Simulation summary

crystal  space group  case  method  result  expt.
UZrN2  R-3m  -  r²SCAN+rVV10  density 11.20 g/cm³; energy above competing phases -26 meV/atom; cohesive energy 7.24 eV/atom; states at Fermi level 0.38 per eV per atom  -
Ti5NbC3  C2/m  -  DFT-r2SCAN  density 5.09 g/cm³; energy above competing phases 63 meV/atom; cohesive energy 6.54 eV/atom; states at Fermi level 0.76 per eV per atom  -
YZrRu2  P4/mmm  -  DFT-PBEsol  density 8.87 g/cm³; energy above competing phases 3 meV/atom; states at Fermi level 0.38 per eV per atom  -
Ag3Sc(PO4)2  C2/m  -  r²SCAN+rVV10  density 5.35 g/cm³; energy above competing phases 20 meV/atom; cohesive energy 5.18 eV/atom  -
KPd2Hg3  P6/mmm  -  DFT-r2SCAN  density 9.98 g/cm³; energy above competing phases 19 meV/atom; cohesive energy 2.00 eV/atom; states at Fermi level 0.37 per eV per atom  -
Hf2Ta2C3  C2/m  -  DFT-r2SCAN  density 13.48 g/cm³; cohesive energy 8.24 eV/atom; states at Fermi level 0.284 per eV per atom  -
AgIn2AsTe2  I-4m2  -  r²SCAN+rVV10  density 5.84 g/cm³; energy above competing phases 10 meV/atom; cohesive energy 3.07 eV/atom  -
CuAu-ordered GaAlAs2  P-4m2  -  DFT-r2SCAN  density 4.48 g/cm³; energy above competing phases 4 meV/atom; cohesive energy 3.58 eV/atom  -
RbLaMnWO6  P21  -  r²SCAN+U  density 6.96 g/cm³  -
CaZn  Cmcm  -  DFT-r2SCAN  density 3.36 g/cm³; energy above competing phases -4 meV/atom; cohesive energy 2.03 eV/atom; states at Fermi level 0.75 per eV per atom  density 3.23 g/cm³ (CrB type, X-ray density, X-ray diffraction)
Mg3Ag7In2  I4/mmm  -  DFT-r2SCAN  density 8.00 g/cm³; energy above competing phases 2 meV/atom; cohesive energy 2.65 eV/atom; states at Fermi level 0.22 per eV per atom  -
sodium metagallate (NaGaO2)  R-3m  -  r²SCAN+rVV10  density 5.12 g/cm³; energy above competing phases -115 meV/atom; cohesive energy 4.57 eV/atom  NaGaO2 (β-NaFeO2 type, Pna21): density 3.91 g/cm³
Rb6HgS4  P63mc  -  r²SCAN+rVV10  density 3.83 g/cm³; energy above competing phases -33 meV/atom; cohesive energy 2.79 eV/atom  density 3.8 g/cm³ (hexagonal)
Sc6FeCu5  Immm  -  DFT-r2SCAN  density 5.31 g/cm³; energy above competing phases 45 meV/atom; cohesive energy 4.23 eV/atom; states at Fermi level 0.72 per eV per atom  -
Sr2InAl3  Cm  -  DFT-r2SCAN  density 3.91 g/cm³; energy above competing phases 9 meV/atom; cohesive energy 3.17 eV/atom; states at Fermi level 0.20 per eV per atom  -
Fe2CoAl  Immm  -  DFT-r2SCAN  density 6.94 g/cm³; energy above competing phases 51 meV/atom; cohesive energy 4.65 eV/atom; states at Fermi level 0.57 per eV per atom  -
bismuth oxyselenide (Bi2O2Se)  I4/mmm  -  DFT-r2SCAN  density 9.42 g/cm³; energy above competing phases -49 meV/atom; cohesive energy 3.58 eV/atom  -
La3CuSiS7  P63  -  DFT-r2SCAN  density 4.48 g/cm³; energy above competing phases -54 meV/atom; cohesive energy 5.31 eV/atom  -
Sc3In2Ga  P4/mmm  -  DFT-r2SCAN  density 5.71 g/cm³; energy above competing phases 19 meV/atom; cohesive energy 3.87 eV/atom; states at Fermi level 0.56 per eV per atom  -
GeVF5  C2/c  -  DFT-r2SCAN  density 3.69 g/cm³; energy above competing phases 38 meV/atom; cohesive energy 4.62 eV/atom  -
Hf2TlC  P63/mmc  no spin  DFT-r2SCAN  density 13.41 g/cm³; cohesive energy 6.33 eV/atom; states at Fermi level 0.233 per eV per atom  Hf2TlC (M2AX (211 MAX phase), P63/mmc): density 13.65 g/cm³ (theoretical density from lattice parameters)
D019 PuGa3  -  -  DFT-r2SCAN  density 9.65 g/cm³; energy above competing phases -10 meV/atom; cohesive energy 3.41 eV/atom; states at Fermi level 0.67 per eV per atom  density 9.48 g/cm³ (Ni3Sn type, X-ray)
Ag2MgSnSe4  I-42m  -  DFT-r2SCAN  density 5.11 g/cm³; energy above competing phases 13 meV/atom; cohesive energy 3.18 eV/atom  -
Sc2PtSi3  Amm2  -  DFT-r2SCAN  density 5.99 g/cm³; energy above competing phases 308 meV/atom; cohesive energy 5.25 eV/atom; states at Fermi level 0.38 per eV per atom  -
ordered DySe0.25S0.75  P63/mmc  -  DFT-r2SCAN  density 7.92 g/cm³; energy above competing phases -2 meV/atom; states at Fermi level 0.35 per eV per atom  -
NdMn3V4O12  Im-3  -  DFT-r2SCAN  density 5.69 g/cm³; energy above competing phases 18 meV/atom; states at Fermi level 0.39 per eV per atom  -
CsTl4Bi2  Cmmm  -  r²SCAN+rVV10  density 8.98 g/cm³; energy above competing phases 38 meV/atom; cohesive energy 2.34 eV/atom; states at Fermi level 0.41 per eV per atom  -
PbGe2I6  P-31m  -  r²SCAN+rVV10  density 5.41 g/cm³; energy above competing phases 9 meV/atom; cohesive energy 2.66 eV/atom  -
trilithium vanadate (Li3VO4)  Pmn21  -  r²SCAN+rVV10  density 2.73 g/cm³; energy above competing phases -147 meV/atom; cohesive energy 5.22 eV/atom  -
Mo3S3I  R-3  -  r²SCAN+rVV10  density 6.04 g/cm³; energy above competing phases 14 meV/atom; cohesive energy 4.84 eV/atom; states at Fermi level 0.58 per eV per atom  -
Ca2Fe2Ge2N  C2/m  -  DFT-r2SCAN  density 4.91 g/cm³; energy above competing phases -3 meV/atom; cohesive energy 4.31 eV/atom; states at Fermi level 0.37 per eV per atom  -
Sc2AgSe  Cmcm  -  DFT-r2SCAN  density 5.56 g/cm³; energy above competing phases 38 meV/atom; cohesive energy 4.37 eV/atom; states at Fermi level 0.52 per eV per atom  -